[LAK on r2SCAN geometries] amorphous multicomponent oxide with In, Ga and Zn cations in a mole ratio of 3:2:1, O atom (bonded to 3 In at 2.09 to 2.16 Å), quenched, defect-free, sample ID 4 (remark: such values missed their lab check; a learned potential made the glass): ¹⁷O quadrupole coupling C_Q (eQV_zz/h) = 2.81 MHz
[LAK on r2SCAN geometries] amorphous multicomponent oxide with In, Ga and Zn cations in a mole ratio of 5:1:3, O atom (neighbours Zn at 1.89 Å (which has 4 O), Zn at 2.01 Å (4 O), Zn at 2.02 Å (4 O), In at 2.31 Å (5 O); 3.3 Å from the defect) at an O vacancy (charge +2; the missing O was bonded to 2 In and 2 Zn; nearest metals In at 2.1 Å, Zn at 2.4 Å, In at 2.5 Å, Zn at 2.7 Å and Zn at 2.9 Å) (remark: such values missed their lab check; a learned potential made the glass; includes a lasting rearrangement of the glass): ¹⁷O quadrupole coupling C_Q (eQV_zz/h) = 3.97 MHz, η_Q = 0.70
[LAK on r2SCAN geometries] a-InGaZnO₄, O atom (bonded to 2 In and 2 Zn; 3.64 Å from the defect) at an O vacancy (charge +2; the missing O was bonded to 3 In; nearest metals In at 2.1 Å, In at 2.2 Å, In at 2.4 Å, Ga at 3.2 Å and In at 3.3 Å) (remark: such values missed their lab check; a learned potential made the glass): ¹⁷O quadrupole coupling C_Q (eQV_zz/h) = -2.00 MHz
[LAK on r2SCAN geometries] a-Ga-Zn-O (cation ratio Ga:Zn = 1:1), O atom (bonded to 3 Ga and 1 Zn; 2.87 Å from the defect) at interstitial H (charge +1; as a hydroxyl; nearest metals Zn at 2.2 Å, Zn at 2.5 Å, Ga at 2.7 Å, Zn at 2.7 Å and Ga at 2.8 Å) (remark: such values missed their lab check; a learned potential made the glass; includes a lasting rearrangement of the glass): ¹⁷O quadrupole coupling C_Q (eQV_zz/h) = 3.49 MHz
[r2SCAN with semicore states] a-In-Ga-O (cation ratio In:Ga = 1:2), O atom (bonded to 1 In and 2 Ga at 1.86 to 2.26 Å), quenched, defect-free, sample ID 3 (remark: such values missed their lab check; a learned potential made the glass): ¹⁷O quadrupole coupling C_Q (eQV_zz/h) = 5.47 MHz
[r²SCAN] a-In-Zn-O (cation ratio In:Zn = 2:1), O atom (bonded to 4 In; 3.84 Å from the defect) at an O vacancy holding two H (charge +2; as one H on metal and a hydroxyl; the missing O was bonded to 3 In and 1 Zn; nearest metals In at 2.1 Å, In at 2.1 Å, In at 2.6 Å, Zn at 2.9 Å and In at 3.2 Å) (remark: such values missed their lab check; a learned potential made the glass; the sign means little, as η is near 1): ¹⁷O quadrupole coupling C_Q (eQV_zz/h) = -1.82 MHz, η_Q = 0.93
[HSE06 on r2SCAN geometries] amorphous multicomponent oxide with In, Ga and Zn cations in a mole ratio of 1:4:1, O atom (bonded to 2 In and 2 Ga; 2.86 Å from the defect) at an O vacancy (charge +2; the missing O was bonded to 1 In, 1 Ga and 1 Zn; nearest metals Ga at 2.4 Å, Zn at 2.6 Å, In at 2.6 Å, Ga at 2.8 Å and Ga at 2.9 Å) (remark: such values missed their lab check; a learned potential made the glass; the sign means little, as η is near 1): ¹⁷O quadrupole coupling C_Q (eQV_zz/h) = 2.17 MHz
[LAK on r2SCAN geometries] a-Ga-Zn-O (cation ratio Ga:Zn = 5:1), O atom (bonded to 1 Ga and 2 Zn; 3.59 Å from the defect) at interstitial H (charge -1; as H on metal; nearest metals Ga at 1.5 Å, Zn at 2.2 Å, Ga at 2.7 Å, Ga at 3.0 Å and Ga at 3.3 Å) (remark: such values missed their lab check; a learned potential made the glass; usually not the lowest form at this charge; includes a lasting rearrangement of the glass): ¹⁷O quadrupole coupling C_Q (eQV_zz/h) = 4.81 MHz
[LAK on r2SCAN geometries] a-Ga-Zn-O (cation ratio Ga:Zn = 2:1), O atom (bonded to 2 Ga and 1 Zn at 1.84 to 2.02 Å), quenched, defect-free, sample ID 7 (remark: such values missed their lab check; a learned potential made the glass): ¹⁷O quadrupole coupling C_Q (eQV_zz/h) = 5.86 MHz
[HSE06 on r2SCAN geometries] amorphous multicomponent oxide with In, Ga and Zn cations in a mole ratio of 2:1:3, O atom (bonded to 2 In and 1 Zn; 3.50 Å from the defect) at interstitial H (charge -1; as a hydroxyl; nearest metals Zn at 2.5 Å, Ga at 2.7 Å, Zn at 2.7 Å, In at 2.9 Å and In at 2.9 Å) (remark: such values missed their lab check; a learned potential made the glass; it may ionize in a larger cell; metals trap two of the electrons, and in HSE06 such forms are almost never as stable as charge +1; includes a lasting rearrangement of the glass): ¹⁷O quadrupole coupling C_Q (eQV_zz/h) = 4.81 MHz
[HSE06 on r2SCAN geometries] a-In-Zn-O (cation ratio In:Zn = 1:3), O atom (bonded to 1 In and 3 Zn; 2.78 Å from the defect) at an O vacancy (charge 0; the missing O was bonded to 2 In and 1 Zn; nearest metals In at 2.0 Å, In at 2.1 Å, Zn at 2.6 Å, Zn at 2.8 Å and Zn at 3.4 Å) (remark: such values missed their lab check; a learned potential made the glass; it may ionize in a larger cell): ¹⁷O quadrupole coupling C_Q (eQV_zz/h) = -2.40 MHz
[HSE06 on r2SCAN geometries] a-In-Ga-O (cation ratio In:Ga = 1:1), O atom (bonded to 3 Ga; 3.24 Å from the defect) at an O vacancy with one H 3.2 Å away (charge -1; as H on metal; the missing O was bonded to 3 In and 1 Ga; the metals nearest to the vacant site are Ga at 1.7 Å, In at 1.8 Å, In at 2.5 Å, Ga at 3.6 Å and Ga at 3.7 Å) (remark: such values missed their lab check; a learned potential made the glass; metals trap two of the electrons, and in HSE06 such forms are almost never as stable as charge +1): ¹⁷O quadrupole coupling C_Q (eQV_zz/h) = 5.16 MHz
[LAK on r2SCAN geometries] amorphous multicomponent oxide with In, Ga and Zn cations in a mole ratio of 5:1:6, O atom (bonded to 1 In and 3 Zn; 3.04 Å from the defect) at interstitial H (charge +1; as a hydroxyl; nearest metals Zn at 2.5 Å, Zn at 2.5 Å, Zn at 2.5 Å, Zn at 2.6 Å and Zn at 2.8 Å) (remark: such values missed their lab check; a learned potential made the glass; includes a lasting rearrangement of the glass): ¹⁷O quadrupole coupling C_Q (eQV_zz/h) = -1.16 MHz
[LAK on r2SCAN geometries] amorphous multicomponent oxide with In, Ga and Zn cations in a mole ratio of 4:1:1, O atom (bonded to 2 In, 1 Ga and 1 Zn; 3.11 Å from the defect) at interstitial H (charge +1; as a hydroxyl; nearest metals Ga at 2.7 Å, Ga at 2.7 Å, In at 2.8 Å, In at 2.8 Å and In at 3.0 Å) (remark: such values missed their lab check; a learned potential made the glass): ¹⁷O quadrupole coupling C_Q (eQV_zz/h) = 2.24 MHz
[r²SCAN] amorphous multicomponent oxide with In, Ga and Zn cations in a mole ratio of 1:2:1, O atom (bonded to 2 Ga and 1 Zn; to 2 Ga and 2 Zn without the defect; 1.80 Å from the defect) at an O vacancy holding two H (charge +2; as one H on metal and a hydroxyl; the missing O was bonded to 2 Ga and 1 Zn; nearest metals Ga at 1.6 Å, Zn at 2.7 Å, Ga at 2.8 Å, Ga at 2.8 Å and Ga at 3.1 Å) (remark: such values missed their lab check; a learned potential made the glass; the sign means little, as η is near 1): ¹⁷O quadrupole coupling C_Q (eQV_zz/h) = -3.66 MHz, η_Q = 0.96
[r²SCAN] amorphous multicomponent oxide with In, Ga and Zn cations in a mole ratio of 1:1:2, O atom (bonded to 3 In and 1 Zn; 3.50 Å from the defect) at an O vacancy with one H 4.8 Å away (charge -1; as H on metal; the missing O was bonded to 1 In and 2 Zn; the metals nearest to the vacant site are In at 1.4 Å, Zn at 2.0 Å, Zn at 2.5 Å, Zn at 3.1 Å and Zn at 3.3 Å) (remark: such values missed their lab check; a learned potential made the glass; metals trap two of the electrons, and in HSE06 such forms are almost never as stable as charge +1): ¹⁷O quadrupole coupling C_Q (eQV_zz/h) = -2.27 MHz, η_Q = 0.19